Q: What does MS2 give for C3NbSi2 (P3m1, No. 156) ((11-20) plane strained biaxially by -1.2%)?
A: The calculated band gap is 0.00 eV.

Task: estimate the GGA-PBE result for AgLaOS (I-4m2, No. 119) (using the ErAgOS cell parameters).
Answer: calculated band gap 0.16 eV

Q: What does LDA give for CN3Zr4 (Pm-3m, No. 221) (P = 7.5 GPa)?
A: The calculated band gap is 0.00 eV.

Q: What does HSE06@PBE give for Mg8S5Se3 (P3m1)?
A: The calculated band gap is 3.63 eV.

Task: estimate the HSE06 result for a two-dimensional structure of S2Se2SnTi.
Answer: calculated band gap 0.00 eV

Task: estimate the GW (G0W0@PBE) result for 3R-MoS2 (R3m, No. 160) ((0001) plane strained biaxially by +0.75%).
Answer: calculated band gap 1.11 eV

Experimentally, Ba0.5Sr0.5TiO3 (alloy, Pm-3m) has an optical gap of 3.96 eV (film).
Q: What does LDA give for BaSrTi2O6 (P4/mmm) (+1% uniaxial strain along [001])?
A: The calculated band gap is 1.73 eV.

Q: What does LDA give for Ba2NbO6Sc (P4/mmm, No. 123) ([110] axis strained uniaxially by +3%)?
A: The calculated band gap is 0.48 eV.

Q: What does GGA-PBEsol give for a two-dimensional structure of Cl2InSe2Y?
A: The calculated band gap is 2.46 eV.

In the lab, BP (zinc blende, F-43m) shows a band gap of 2.0 eV.
Task: estimate the HSE06 result for BP (P-6m2).
Answer: calculated band gap 1.06 eV

Experiment gives Si (diamond structure, Fd-3m) at ambient pressure a band gap of 1.1 eV (0 K).
Q: What does HSE06 give for Si (P = 1.5 GPa)?
A: The calculated band gap is 1.19 eV.

Task: estimate the GGA-PBEsol result for Al3Bi4Ga (P-43m, No. 215) ((001) plane strained biaxially by +1%).
Answer: calculated band gap 0.00 eV

Task: estimate the PBE0@PBE result for Al2CaO6Sn (R32, No. 155).
Answer: calculated band gap 3.41 eV

As measured, unstrained BrRb (NaCl structure, Fm-3m) has a band gap of 7.2 eV.
Task: estimate the LDA result for NaCl-type BrRb ((110) plane strained biaxially by +3%).
Answer: calculated band gap 4.01 eV

Task: estimate the LDA result for Cd2SeTe (P4/nmm, No. 129) (Pmn2₁ symmetry before optimization).
Answer: calculated band gap 0.00 eV

Task: estimate the PW91 result for H8InN4Rb (P4/n, No. 85).
Answer: calculated band gap 2.51 eV